CuBiOTe (100) in P4/nmm, No. 129, 4.0 Å film by PBEsol -> surface energy 0.38 J/m²
rutile SnO2 in P42/mnm, (001) surface, 6.5 Å film by MACE-MPA-0 (machine-learned potential) -> surface energy 1.67 J/m²